DFT results

At the HSE06@PBE level, the (11-20) surface plane of ordered In0.5Al0.5N [R3m, #160] (film 5.0 angstroms in thickness) shows a computed lowest direct band-gap energy E_dir of 1.615 eV. As measured, In0.5Al0.5N (alloy, wurtzite, P63mc) has an optical gap of 2.56 eV (film, sputtered on sapphire, degenerate n-type 10^20-10^21 cm-3, Burstein-Moss shifted). According to PBE+D3(BJ), the point defect Te_I (site 2 of 2) in β-bismuth(I) iodide (on 1 of 12 sublattice sites) has a ΔE_sub of 1.17 eV. According to PET-OMat-S (machine-learned potential), Mn2CoIrSi2 [Pmc21, #26] has a cell volume per atom of 13.0 A^3/atom. According to r²SCAN+rVV10, a free-standing 2D crystal of VPt2Se6 [C2/m, #12] (layer number N = 1) (remark: doubtful: the cell's symmetry or starting geometry may have kept it from a lower structure) has a vacuum work function of 5.55 eV. At the GGA-PBEsol level, SrMgO2 [Pnma] shows a cell volume per atom of 13.1 A^3/atom. According to GGA-PBEsol, the (11-20) surface plane of AgCuClBr [P3m1, #156] (film 7.9 angstroms in thickness) has an ionization energy of 5.55 eV. According to GGA-PBEsol, Ga2AlP3 [I-4m2, #119] has a cell volume per atom of 20.2 A^3/atom. According to HSEsol, the (100) surface plane of tantalum monoarsenide (TaAs) [I41md, #109] (film 8.6 angstroms in thickness) (remark: doubtful: the step to a band edge, which was taken from another method's bands, may not hold here) has a vacuum work function of 5.07 eV. At the GGA-PBEsol level, the point defect Ga_Al in CoAl3 [Pm-3m, #221] (on 1 of 24 sublattice sites) shows a DOS within ~0.4 eV of EF of 0.405 states/eV per atom. At the BLYP level, the neutral point defect Ca_Pb in CaPbB4C4 [I422, #97] (relative to the pure elements, supercell of 40 atoms) (remark: doubtful: it includes the strain energy of another functional's geometry) shows a formation enthalpy of -4.35 eV. According to GGA-PBEsol, the (10-10) surface plane of CoFe [R-3m, #166] (film 4.3 angstroms in thickness) has a spin polarisation of the electronic states near the Fermi level of -64.02 % and a largest on-site spin moment of 2.781 μ_B. According to GGA-PBEsol, Zr2HfGeO8 [I-4, #82] has a total (electronic + ionic) dielectric constant of 24.3.